Computed values

Crystal; Case; Functional; Remark; Estimated outward kinetic energy of the ejected OH after a recoil of 8.102 eV [eV]
rearranged form of hydroxylated hexagonal La2O3(0001), with OH; recoil ejection of OH from the surface, OH with 2 O-La bonds to the surface given a translational kick straight out along the normal, its O starting 0.76 Å under the highest atom, in a 1.20 nm² cell at 0 K; r2SCAN molecular dynamics; not checked against measurements; 2.22